Calculations on monoclinic K₄Si₂AsP₃ (Cm) with PBEsol yield a longitudinal wave velocity of the polycrystalline aggregate of 4.282 km s⁻¹, a speed of sound (shear waves, polycrystal) of 2.338 km s⁻¹ and a Debye temperature from elastic constants of 258.4 K.
Calculations on orthorhombic Hf₄Ti₂Si₃Ge (Amm2) with PBEsol yield a longitudinal wave velocity of the polycrystalline aggregate of 5.524 km s⁻¹, a speed of sound (shear waves, polycrystal) of 3.298 km s⁻¹ and a Debye temperature from elastic constants of 422.9 K.
With PBEsol, we obtain for triclinic Mg₃CdHgSeTe₄ (P1) a longitudinal wave velocity of the polycrystalline aggregate of 3.385 km s⁻¹, a speed of sound (shear waves, polycrystal) of 1.609 km s⁻¹ and a Debye temperature from elastic constants of 169.3 K.
With PBEsol, we obtain for triclinic Mg₂Zn₃S₂O₃ (P1) a longitudinal wave velocity of the polycrystalline aggregate of 5.987 km s⁻¹, a speed of sound (shear waves, polycrystal) of 2.839 km s⁻¹ and a Debye temperature from elastic constants of 388.2 K.
Calculations on ZrNb3Fe4P4 (Pm) with PBEsol yield a longitudinal wave velocity of the polycrystalline aggregate of 7.581 km s⁻¹, a speed of sound (shear waves, polycrystal) of 4.304 km s⁻¹ and a Debye temperature from elastic constants of 610.8 K.
With PBEsol, we obtain for monoclinic SrRuPb₂O₆ (P2₁/c) a longitudinal wave velocity of the polycrystalline aggregate of 4.142 km s⁻¹, a speed of sound (shear waves, polycrystal) of 2.053 km s⁻¹ and a Debye temperature from elastic constants of 282.2 K.
With N12, we obtain for cubic ZrAuGa (F4̄3m) a longitudinal wave velocity of the polycrystalline aggregate of 4.397 km s⁻¹, a speed of sound (shear waves, polycrystal) of 2.231 km s⁻¹ and a Debye temperature from elastic constants of 273.8 K.
Calculations on MnFe4PtNi2 (Cm) with PBEsol yield a longitudinal wave velocity of the polycrystalline aggregate of 5.031 km s⁻¹, a speed of sound (shear waves, polycrystal) of 2.375 km s⁻¹ and a Debye temperature from elastic constants of 348.7 K.
With r2SCAN, we obtain for orthorhombic Fe₅Ir₇ (Cmmm) (remark: not the ground state) a longitudinal wave velocity of the polycrystalline aggregate of 4.384 km s⁻¹, a speed of sound (shear waves, polycrystal) of 1.758 km s⁻¹ and a Debye temperature from elastic constants of 249.2 K.
With SG4, we obtain for cubic MgInBi (F4̄3m) a longitudinal wave velocity of the polycrystalline aggregate of 2.957 km s⁻¹, a speed of sound (shear waves, polycrystal) of 1.434 km s⁻¹ and a Debye temperature from elastic constants of 157.1 K.
Calculations on monoclinic Ga₂Al₃PSb₃As (C2) with MACE-MPA-0 (machine-learned potential) yield a longitudinal wave velocity of the polycrystalline aggregate of 4.748 km s⁻¹, a speed of sound (shear waves, polycrystal) of 2.598 km s⁻¹ and a Debye temperature from elastic constants of 289.6 K.
With PBEsol, we obtain for InGaBP3 (Cm) a longitudinal wave velocity of the polycrystalline aggregate of 6.254 km s⁻¹, a speed of sound (shear waves, polycrystal) of 3.625 km s⁻¹ and a Debye temperature from elastic constants of 454.7 K.
Calculations on monoclinic LaYCu₂S₂Te₂ (Pc) with PBEsol yield a longitudinal wave velocity of the polycrystalline aggregate of 4.279 km s⁻¹, a speed of sound (shear waves, polycrystal) of 2.346 km s⁻¹ and a Debye temperature from elastic constants of 279.2 K.
Calculations on cubic Ge₇C (P4̄3m) with r2SCAN yield a longitudinal wave velocity of the polycrystalline aggregate of 5.484 km s⁻¹, a speed of sound (shear waves, polycrystal) of 3.299 km s⁻¹ and a Debye temperature from elastic constants of 401.6 K.
With PBEsol, we obtain for hexagonal FrMnBr₃ (P6₃/mmc) (remark: not the ground state) a longitudinal wave velocity of the polycrystalline aggregate of 2.129 km s⁻¹, a speed of sound (shear waves, polycrystal) of 1.137 km s⁻¹ and a Debye temperature from elastic constants of 118.8 K.
Calculations on Al2In2PAsSb2 (Amm2) with PET-OMat-S (machine-learned potential) yield a longitudinal wave velocity of the polycrystalline aggregate of 4.374 km s⁻¹, a speed of sound (shear waves, polycrystal) of 2.440 km s⁻¹ and a Debye temperature from elastic constants of 263.7 K.
Calculations on Ag4Cl2IBr (I-4) with GFN1-xTB (tight binding) yield a longitudinal wave velocity of the polycrystalline aggregate of 3.148 km s⁻¹, a speed of sound (shear waves, polycrystal) of 1.138 km s⁻¹ and a Debye temperature from elastic constants of 122.9 K.
With PBEsol, we obtain for rhombohedral Cs₄BeAsP (R3m) a longitudinal wave velocity of the polycrystalline aggregate of 2.501 km s⁻¹, a speed of sound (shear waves, polycrystal) of 1.335 km s⁻¹ and a Debye temperature from elastic constants of 129.8 K.
With PBEsol, we obtain for orthorhombic ZrNbTaAu₂ (Cmcm) a longitudinal wave velocity of the polycrystalline aggregate of 4.330 km s⁻¹, a speed of sound (shear waves, polycrystal) of 2.131 km s⁻¹ and a Debye temperature from elastic constants of 271.7 K.
Calculations on cubic IrIn₂ (Fm3̄m) with PET-MAD-S 1.6 (machine-learned potential) yield a longitudinal wave velocity of the polycrystalline aggregate of 3.784 km s⁻¹, a speed of sound (shear waves, polycrystal) of 1.632 km s⁻¹ and a Debye temperature from elastic constants of 197.2 K.
Calculations on monoclinic Mg₄ZnCdO₆ (C2) with PBEsol yield a longitudinal wave velocity of the polycrystalline aggregate of 7.416 km s⁻¹, a speed of sound (shear waves, polycrystal) of 4.210 km s⁻¹ and a Debye temperature from elastic constants of 644.8 K.
Calculations on monoclinic Ba₂H₂Br₃Cl (Pm) with PBEsol yield a longitudinal wave velocity of the polycrystalline aggregate of 3.181 km s⁻¹, a speed of sound (shear waves, polycrystal) of 1.561 km s⁻¹ and a Debye temperature from elastic constants of 174.6 K.
Calculations on monoclinic In₃Ga₅Al₂As₂Sb₈ (Pm) with PET-OMat-S+D3(BJ) (machine-learned potential) yield a longitudinal wave velocity of the polycrystalline aggregate of 3.928 km s⁻¹, a speed of sound (shear waves, polycrystal) of 2.144 km s⁻¹ and a Debye temperature from elastic constants of 230.4 K.
Calculations on Cr3S4-type tricobalt tetraselenide with r2SCAN yield a longitudinal wave velocity of the polycrystalline aggregate of 4.221 km s⁻¹, a speed of sound (shear waves, polycrystal) of 2.554 km s⁻¹ and a Debye temperature from elastic constants of 328.2 K.
Calculations on cubic Mg₂VO₄ (Fd3̄m) with MACE-MPA-0 (machine-learned potential) yield a longitudinal wave velocity of the polycrystalline aggregate of 8.429 km s⁻¹, a speed of sound (shear waves, polycrystal) of 4.551 km s⁻¹ and a Debye temperature from elastic constants of 683.7 K.
Calculations on Mg6Hg4SeSTe8 (Pm) with PBEsol yield a longitudinal wave velocity of the polycrystalline aggregate of 3.242 km s⁻¹, a speed of sound (shear waves, polycrystal) of 1.545 km s⁻¹ and a Debye temperature from elastic constants of 163.1 K.
With r2SCAN, we obtain for cubic Al₄SbP₃ (P4̄3m) a longitudinal wave velocity of the polycrystalline aggregate of 6.858 km s⁻¹, a speed of sound (shear waves, polycrystal) of 3.914 km s⁻¹ and a Debye temperature from elastic constants of 458.4 K.
Calculations on triclinic Sc₄Al₂As₅Se (P1) with r2SCAN yield a longitudinal wave velocity of the polycrystalline aggregate of 5.370 km s⁻¹, a speed of sound (shear waves, polycrystal) of 3.085 km s⁻¹ and a Debye temperature from elastic constants of 375.4 K.
Calculations on hexagonal CrPt₃ (P6₃/mmc) with PBEsol yield a longitudinal wave velocity of the polycrystalline aggregate of 4.497 km s⁻¹, a speed of sound (shear waves, polycrystal) of 2.106 km s⁻¹ and a Debye temperature from elastic constants of 290.2 K.
Calculations on monoclinic InAlGa₂As₂Sb₂ (Cm) with PBEsol yield a longitudinal wave velocity of the polycrystalline aggregate of 4.308 km s⁻¹, a speed of sound (shear waves, polycrystal) of 2.407 km s⁻¹ and a Debye temperature from elastic constants of 266.0 K.
Calculations on cubic CoPTe (P2₁3) with PET-OMat-S (machine-learned potential) yield a longitudinal wave velocity of the polycrystalline aggregate of 5.689 km s⁻¹, a speed of sound (shear waves, polycrystal) of 3.393 km s⁻¹ and a Debye temperature from elastic constants of 437.9 K.
With PBEsol, we obtain for hexagonal Zr₆RuTeSe (P6̄) a longitudinal wave velocity of the polycrystalline aggregate of 5.134 km s⁻¹, a speed of sound (shear waves, polycrystal) of 2.726 km s⁻¹ and a Debye temperature from elastic constants of 333.5 K.